Computed values

GeSi3O8 in C2/m, on the lattice of SnSi3O8 / PBE / average nearest-neighbor distance 1.832 angstrom / average Ge-site bond length (6 nearest neighbors) 1.942 angstrom
Ge3N4 in I-43d, +2.4% uniaxial strain along [110], other dimensions held / PBEsol / average nearest-neighbor distance 1.857 angstrom / shortest N–neighbor distance in the first coordination shell 1.855 angstrom / first-shell N bond distance (max.) 1.871 angstrom
HfTiO₄ in P2₁/c, under +4.5% shear between [001] and [010] / PBE / average nearest-neighbor distance 1.984 angstrom / shortest Ti–neighbor distance in the first coordination shell 1.937 angstrom / first-shell Ti bond distance (max.) 2.083 angstrom
RuGe2 in Cmce, +2% biaxial strain in the (001) plane, other dimensions held / r2SCAN / average nearest-neighbor distance 2.565 angstrom / shortest Ge–neighbor distance in the first coordination shell 2.509 angstrom / first-shell Ge bond distance (max.) 3.122 angstrom
PtPdTe₂S₂ in Pm, (001) biaxial strain, ε_∥ = +1.6%, ε_⊥ = 0 / r2SCAN+D3(BJ) / average nearest-neighbor distance 2.533 angstrom / shortest S–neighbor distance in the first coordination shell 2.463 angstrom / first-shell S bond distance (max.) 2.602 angstrom
TiVGe₂Si₂ in C2, under +1.2% shear between [010] and [100] / r2SCAN / average nearest-neighbor distance 2.533 angstrom / shortest Si–neighbor distance in the first coordination shell 2.506 angstrom / first-shell Si bond distance (max.) 3.266 angstrom
galena (PbS) in Fm-3m, +2.4% shear strain between [001] and [110] / PBE / average nearest-neighbor distance 3.004 angstrom / shortest Pb–neighbor distance in the first coordination shell 3.004 angstrom / first-shell Pb bond distance (max.) 3.005 angstrom
Al₂PAs in R3m, [0001] axis strained by +3%, remaining dimensions unchanged / PBEsol / average nearest-neighbor distance 2.423 angstrom / shortest As–neighbor distance in the first coordination shell 2.451 angstrom / first-shell As bond distance (max.) 2.505 angstrom
CsKSn2Br6 in P4/mmm, on the lattice of CsKSn2I6 / PBEsol / average nearest-neighbor distance 3.318 angstrom / average Br-site bond length (2 nearest neighbors) 3.074 angstrom
GeHf3O8 in Pmmm / PBE (remark: doubtful) / average nearest-neighbor distance 2.037 angstrom / b 6.761 angstrom / c-axis lattice parameter 6.834 angstrom / average Hf-site bond length (6 nearest neighbors) 2.090 angstrom
TaNb2S6, sheet / PBE / average nearest-neighbor distance 2.458 angstrom / vertical height h between the lowest and highest atoms 3.195 angstrom / a 3.381 angstrom / b 17.61 angstrom / average S-site bond length (3 nearest neighbors) 2.486 angstrom
BaPbTi₂O₆ in Pmm2, (001) biaxial strain, ε_∥ = +3%, ε_⊥ = 0 / PBEsol / average nearest-neighbor distance 2.059 angstrom / shortest Ba–neighbor distance in the first coordination shell 2.798 angstrom / first-shell Ba bond distance (max.) 3.004 angstrom
Ti₂VCN₂ in C2/m, (100) biaxial strain, ε_∥ = -1.5%, ε_⊥ = 0 / PBEsol / average nearest-neighbor distance 2.044 angstrom / shortest Ti–neighbor distance in the first coordination shell 2.063 angstrom / first-shell Ti bond distance (max.) 2.096 angstrom
GaAl₅N₆ in P31m, (11-20) biaxial strain, ε_∥ = +2%, ε_⊥ = 0 / PBE / average nearest-neighbor distance 1.926 angstrom / shortest N–neighbor distance in the first coordination shell 1.912 angstrom / first-shell N bond distance (max.) 2.015 angstrom
PtPdSi₂ in P2₁/m, (010) biaxial strain, ε_∥ = -3%, ε_⊥ = 0 / PBEsol / average nearest-neighbor distance 2.393 angstrom / shortest Pd–neighbor distance in the first coordination shell 2.384 angstrom / first-shell Pd bond distance (max.) 2.794 angstrom
YSc₃Al₂N₆ in C2, (001) biaxial strain, ε_∥ = +2%, ε_⊥ = 0 / PBE / average nearest-neighbor distance 2.159 angstrom / shortest N–neighbor distance in the first coordination shell 2.064 angstrom / first-shell N bond distance (max.) 2.376 angstrom
GeSi4 in Imma, on the lattice of SnSi4 / PBE / average nearest-neighbor distance 2.459 angstrom / average Ge-site bond length (4 nearest neighbors) 2.493 angstrom
Co₆HfZr₂Si₆ in C2/m, [100] axis strained by +1.5%, remaining dimensions unchanged / PBE / average nearest-neighbor distance 2.375 angstrom / shortest Si–neighbor distance in the first coordination shell 2.242 angstrom / first-shell Si bond distance (max.) 2.383 angstrom
β-BiI in C2/m, +1% biaxial strain in the (100) plane, other dimensions held / r2SCAN+D3(BJ) / average nearest-neighbor distance 3.088 angstrom / shortest I–neighbor distance in the first coordination shell 3.117 angstrom / first-shell I bond distance (max.) 3.131 angstrom
Hf3Zr2N5 in R-3m, +3% uniaxial strain along [010], other dimensions held / PBE / average nearest-neighbor distance 2.265 angstrom / shortest Hf–neighbor distance in the first coordination shell 2.246 angstrom / first-shell Hf bond distance (max.) 2.312 angstrom
AuCu₉Ga₂ in P3m1, (0001) biaxial strain, ε_∥ = +1.6%, ε_⊥ = 0 / PBE / average nearest-neighbor distance 2.607 angstrom / shortest Au–neighbor distance in the first coordination shell 2.773 angstrom / first-shell Au bond distance (max.) 2.806 angstrom
Ni3Al4 in C2/m, +2% uniaxial strain along [010], other dimensions held / PBEsol / average nearest-neighbor distance 2.404 angstrom / shortest Ni–neighbor distance in the first coordination shell 2.383 angstrom / first-shell Ni bond distance (max.) 2.517 angstrom
In₈Te₂Se₃S₃ in Pm, (001) biaxial strain, ε_∥ = +1.5%, ε_⊥ = 0 / PBE+D3(BJ) / average nearest-neighbor distance 2.629 angstrom / shortest S–neighbor distance in the first coordination shell 2.542 angstrom / first-shell S bond distance (max.) 2.588 angstrom
WGe₂ in I4/mmm, under +1.5% shear between [100] and [001] / PBEsol / average nearest-neighbor distance 2.673 angstrom / shortest Ge–neighbor distance in the first coordination shell 2.670 angstrom / first-shell Ge bond distance (max.) 2.763 angstrom
MnTe in P6₃/mmc, (0001) biaxial strain, ε_∥ = -1.5%, ε_⊥ = 0 / PBEsol / average nearest-neighbor distance 2.738 angstrom / shortest Te–neighbor distance in the first coordination shell 2.738 angstrom / first-shell Te bond distance (max.) 2.738 angstrom
SnSiGe2O8 in P-1, +1% biaxial strain in the (001) plane, other dimensions held / r2SCAN / average nearest-neighbor distance 1.852 angstrom / shortest Si–neighbor distance in the first coordination shell 1.795 angstrom / first-shell Si bond distance (max.) 1.850 angstrom
PbRu₃O₈ in Cmmm, (001) biaxial strain, ε_∥ = -1.5%, ε_⊥ = 0 / PBE / average nearest-neighbor distance 1.965 angstrom / shortest Ru–neighbor distance in the first coordination shell 1.915 angstrom / first-shell Ru bond distance (max.) 2.012 angstrom
GaSBr, two-dimensional crystal, biaxial in-plane strain ε = +0.5% / PBEsol / average nearest-neighbor distance 2.445 angstrom / vertical height h between the lowest and highest atoms 5.531 angstrom / shortest Ga–neighbor distance in the first coordination shell 2.394 angstrom / first-shell Ga bond distance (max.) 2.547 angstrom
SnSSe, two-dimensional crystal, biaxial in-plane strain ε = +4.8% / PBEsol / average nearest-neighbor distance 2.676 angstrom / vertical height h between the lowest and highest atoms 2.933 angstrom / shortest S–neighbor distance in the first coordination shell 2.648 angstrom / first-shell S bond distance (max.) 2.648 angstrom
SnSi₂ in P3m1, (0001) biaxial strain, ε_∥ = -3.6%, ε_⊥ = 0 / PBE / average nearest-neighbor distance 2.431 angstrom / shortest Si–neighbor distance in the first coordination shell 2.342 angstrom / first-shell Si bond distance (max.) 2.590 angstrom
MgCd₂ZnS₄ in P3m1, (0001) biaxial strain, ε_∥ = +1.5%, ε_⊥ = 0 / PBEsol / average nearest-neighbor distance 2.441 angstrom / shortest S–neighbor distance in the first coordination shell 2.335 angstrom / first-shell S bond distance (max.) 2.541 angstrom
VTe₂, two-dimensional crystal / PBEsol / average nearest-neighbor distance 2.681 angstrom / vertical height h between the lowest and highest atoms 3.498 angstrom / a 3.520 angstrom / average V-site bond length (6 nearest neighbors) 2.681 angstrom